DFT results

formula; system; method; remark; C33 (clamped-ion) [GPa]
Pca2₁ ZrO2 with 12.5% Sc on cation sites, compensated by vacancies on 3.12% of O sites; Zr28Sc4O62 SQS (one configuration), (111) film, in-plane strain 0% biaxial, single domain, long axis labelled 1, polarization axis labelled 3 with its sense taken from the fluorite parent; r2SCAN+rVV10; the polar phase is strongly distorted; 431